Computed values

compound  system  functional  remark  result
hydroxylated bixbyite Y$_{2}$O$_{3}$ (111) surface, bridging OH density 3.1 nm⁻², following replacement of 2.1 OH nm⁻² by Cl  surface unit cell of 1.94 nm²  r2SCAN+rVV10  -  total number of ruptured back bonds in the cell 0.0
clean (110) surface of molybdenum  MoO2Cl2 adsorbed on a full inhibitor layer of 1-hexyne (bound by BuCCH → C6H9* + ½ H2; 5.9 per nm²), 1.54 nm² surface unit cell  r2SCAN+rVV10  -  minimum interatomic distance between Mo of the adsorbed molecule and H of the inhibitor layer 3.16 Å; z(Mo, precursor) − z(top heavy atom, undisturbed layer) 2.5 Å; sum of the Bader net atomic charges over the adsorbed molecule -0.26 e
aniline adsorbed on β-Si3N4(0001) with 6.0 NH2 and 6.0 NH per nm²  undissociated, 0.67 molecules/nm²  HSE06-D3//r2SCAN+rVV10  not checked against measurements  energy of adsorption, negative when adsorption is favorable -0.71 eV
reaction of adsorbed Ti(CH$_{3}$)Cl$_{2}$ with adsorbed AlH$_{3}$Cl to give adsorbed TiH(CH$_{3}$)Cl$_{2}$ and adsorbed AlH$_{2}$Cl on Al-terminated γ-TiAl(110)  -  rev-vdW-DF2  this method missed its lab check; a bond is so stretched that an adsorbate may be little more than its pieces; no saddle, as the path falls straight to the products  forward barrier on the proposed reaction coordinate, measured from the reactants adsorbed apart from each other 0.03 eV
wurtzite gallium nitride  Ga-on-N antisite (GaN), charge -1, spin 1/2, about Cs symmetry, nucleus: Ga with 3 N at 1.94 to 1.99 Å and 1 Ga at 2.22 Å, 2.22 Å from the atom with the most spin, mean of 2 alike  r2SCAN on HSE06 geometries  -  e²qQ/h for ⁶⁹Ga -19.0 MHz; integrated spin magnetization in the atom's Voronoi volume 0.062 electrons
dissociation of adsorbed Ir(C$_{2}$H$_{4}$) into adsorbed Ir and adsorbed C$_{2}$H$_{4}$ on the Ir(111) surface at an initial zinc coverage of 9.7 atoms/nm²  1.03 nm² surface supercell  rev-vdW-DF2  this method missed its lab check on clean surfaces' barriers; the surface itself rearranges; the clean surface was searched harder than the layer; only an estimate, as no saddle converged  coverage-induced shift of the transition-state energy from its clean-surface value, both relative to the gas phase -0.30 eV
amorphous 10:1:1 indium-gallium-zinc oxide  O atom (bonded to 3 In; 3.69 Å from the defect) at an O vacancy (charge 0; the missing O was bonded to 3 In; nearest metals In at 1.4 Å, In at 2.1 Å, In at 2.2 Å, In at 3.2 Å and In at 3.6 Å)  DFT-r2SCAN  such values missed their lab check; a learned potential made the glass  ¹⁷O quadrupole coupling constant (C_Q) 4.27 MHz; electric field gradient asymmetry parameter 0.24
a-SiO$_{2}$ surface, OH coverage 4.1 nm⁻²  etch step (*O)2SiF2 + H2O(g) → (*O)SiF2(OH) + *OH (H2O breaking the Si-O back bond; once the site has reacted with 1 HF), initial bond lengths at one Si site: Si–F 1.57 and 1.58 Å, Si–O 1.59 and 1.61 Å, cell area 1.45 nm²  transition-state theory on HSE06-D3(BJ)//r2SCAN+rVV10  r2SCAN+rVV10 missed its lab check on barriers; one patch of a glass that a learned potential made; one site of one small amorphous model; the surface is metastable, as it has a lower form  common logarithm of the reaction frequency per free site in s⁻¹ at 250 °C, gas supplied at 1 Torr -3.8; common logarithm of the reaction frequency per free site in s⁻¹ at 600 °C, gas supplied at 1 Torr -1.5; log10 of the first-order rate constant in s⁻¹ for reaction of the adsorbed reactant at 25 °C -8.2; log10 of the first-order rate constant in s⁻¹ for reaction of the adsorbed reactant at 250 °C 0.5; log10 of the first-order rate constant in s⁻¹ for reaction of the adsorbed reactant at 600 °C 5.1
amorphous TiO$_{2}$ surface bearing 4.1 OH groups per nm²  tetrakis(dimethylamido)titanium adsorbed, lateral cell area 1.46 nm², under 10 Pa of gas  transition-state theory on r2SCAN+rVV10  not checked against measurements; one patch of a glass that a learned potential made  log10 of the equilibrium fractional coverage by the intact molecule at 250 °C, ignoring reactions -3.1
a 3-atom Cu cluster on TiN(111), with a full layer of NH in the places of the next N  lowest form found, unreacted with the surface  DFT-PBEsol  the same calculation in r2SCAN+rVV10 missed its lab check; an idealized termination  cluster binding energy per atom vs. separated adatoms on the surface (positive = bound) 0.13 eV; ΔE for detaching one adatom to infinite separation on the surface 0.33 eV; per-atom energy with the bulk metal as zero 1.58 eV; cluster binding energy per atom with respect to atoms in vacuum (> 0 if bound) 2.50 eV
Pca2₁ ZrO$_{2}$ with 12.5% Ti on the cation sites  no applied stress, one quasirandom Zr$_{28}$Ti$_{4}$O$_{64}$ supercell, single-domain homogeneous reversal, Pbcm-mediated, O crossing from one side of the cation planes to the other  DFT (LDA)  not checked against measurements  ferroelectric switching energy barrier 99.5 meV per formula unit; relative energy of the reversed state (initial state = 0, dopants not redistributed) -0.1 meV per formula unit; spontaneous polarization P$_{s}$ (half the switched charge along c) 67.2 μC/cm2
interstitial H near the interface of Al2O3 on 4H-SiC(0001)  1.2 Å into the amorphous Al2O3 from interface 1, the Si face, (0001), of 4H-SiC against Al2O3, bonded to 1 O at charge +1, bonded to 2 Al at charge -1  DFT-HSE06  one site in one model  net spin magnetic moment in charge state +1 0.00 μ_B; shortest bond length of the H atom, to O, charge state +1 0.971 Å; net atomic charge on the H atom from IAO population analysis, charge state +1 0.42 e
hydroxylated m-ZrO$_{2}$(-111) slab carrying 4.5 bridging OH per nm²  tricarbonyl(trimethylenemethane)ruthenium adsorbed on a full inhibitor layer of acetic acid (bound by AcOH + OH* → C2H3O2* + H2O; 4.5 per nm²), lateral cell area 1.33 nm², under 10 Pa of gas  transition-state theory on HSE06-D3(BJ)//r2SCAN+rVV10  not checked against measurements; with estimated vibrations  log10 of the equilibrium fractional coverage by the intact molecule at 250 °C, ignoring reactions -6.7
Si vacancy with added 2 H near the interface of SiO2 on Si(001) (model 3)  3.4 Å from interface 1 on the Si side  HISS  one site in one model; includes a wider rearrangement of the stack; not checked against measurements  total detachment energy of 2 H to free atoms at unchanged charge state -1 6.00 eV; total detachment energy of 2 H to free atoms at unchanged charge state -2 6.04 eV; binding energy (positive if bound) relative to 2 free H atoms (Fermi level at the CBM of Si) 6.00 eV
gas-phase reaction Ca(C5Me5)2 → Ca(C5Me5) + C5Me5  -  PBE0-D3(BJ)  -  shortest Ca-C distance to the leaving ligand in the reactant 2.589 Å; r$_{max}$(Ca–C), leaving ligand, reactant 2.592 Å; total Wiberg-Mayer bond order to the dissociating ligand 0.34; Σq_Bader over the atoms of the leaving ligand, reactant state -0.73 e; bond snapping energy (electronic, unrelaxed fragments) 368 kJ mol⁻¹
gas-phase dissociative ionization e⁻ + GaMe2(NMe2) → GaMe(NMe2) + CH3⁺ + 2 e⁻  -  ωB97M-V//ωB97X-D3(BJ)  not checked against measurements  thermodynamic threshold (T = 0 K) 13.04 eV
Zn and Si co-doped wurtzite GaN (8.33% and 8.33% of cation sites, respectively)  fully relaxed Ga$_{40}$Zn$_{4}$Si$_{4}$N$_{48}$ supercell, one special quasi-random structure  HSE06 on r2SCAN+rVV10 geometries  this method missed its lab check  calculated energy gap (counting any defect levels) 2.92 eV
the gas-phase dissociative ionization e⁻ + HfFCl3 → HfFCl2 + Cl⁺ + 2 e⁻  -  B2GP-PLYP-D3(BJ)//ωB97X-D3(BJ)  not checked against measurements  thermodynamic threshold (T = 0 K) 18.15 eV
underdense amorphous InGaZnO$_{4}$ of density 5.24 g/cm³  In atom (bonded to 5 O; 3.72 Å from the defect) at an O vacancy (charge 0; the missing O was bonded to 1 In, 1 Ga and 1 Zn; nearest metals In at 1.4 Å, Ga at 1.4 Å, Zn at 2.6 Å, Zn at 3.4 Å and Zn at 3.5 Å)  DFT-r2SCAN  not checked against measurements; a learned potential made the glass; with the core hole its sign may differ  initial-state chemical shift of the In 1s binding energy from its mean in the defect-free film -0.24 eV; initial-state In 1s core-level binding energy shift relative to the same atom in the defect-free structure -0.01 eV
hydrogen interstitial near the heterointerface of an amorphous HfO$_{2}$ film on amorphous InGaZn$_{4}$O$_{7}$  z = 2.7 Å into a-HfO$_{2}$ (z = 0 at interface 1), nearest bonded atoms 1 O at q = +1, 1 Ga and 1 Zn at q = -1  DFT-HSE06  one site in one model; its depth differs with its charge  net spin magnetic moment in charge state -1 0.00 μ_B; shortest bond length of the H atom, to Zn, charge state -1 1.646 Å; net atomic charge on the H atom from IAO population analysis, charge state -1 -0.39 e
initially bare NiSi(010), in the setting Pnma, whose b is the shortest axis, after adsorbing 7.1 I per nm²  removal of one surface atom as NiI(g), 1.13 nm² cell  rev-vdW-DF2//r2SCAN+rVV10  not checked against measurements; a rebuilt layer, which a real surface needn't reach; an upper bound; the starting surface has a lower form  removal energy of the most easily removed site found, with surface species providing any ligands 5.03 eV
a regular Ge-Ge bond near the interface of GeO2 on Ge(001)  1.1 Å into the Ge from interface 1, total charge 0, reaction: Ge-Ge + H2O → Ge-OH + H-Ge  RPBE  one path at one site in one model; an end point may not be fully relaxed; not checked against measurements  IS energy referenced to the separated reactants, neutral site and gas-phase H$_{2}$O 0.46 eV; apparent reaction barrier measured from the isolated neutral site and gaseous H$_{2}$O 2.84 eV; formation energy of the final state from the neutral site and gas-phase H$_{2}$O 2.13 eV
CuAu-ordered GaAlAs$_{2}$  Pb-for-Ga substitution (PbGa), chemically ordered alloy, elemental reservoirs (Δμ$_{i}$ = 0 for all species)  r2SCAN with HSE06 band edges  not checked against measurements  midgap formation energy 1.67 eV; q minimizing the formation energy E$_{f}$(q) at E$_{F}$ = E$_{g}$/2 above the VBM 1 e
zircon-type ZrSiO$_{4}$  interstitial C atom ($\mathrm{C_{i}}$), most stable configuration on the diffusion path  DFT-r2SCAN  a rival form or path lies close; not checked against measurements  minimum eigenvalue of the elastic dipole tensor P(q = +4), electron chemical potential at the VBM (positive for a defect that expands the host) 8.3 eV; intermediate principal component of the defect elastic dipole in charge state +4, Fermi energy at the valence-band maximum, positive for a defect that expands the host 13.0 eV; elastic dipole tensor, max. principal value (q = +4, E$_{F}$ at VBM, > 0 for expansion) 21.1 eV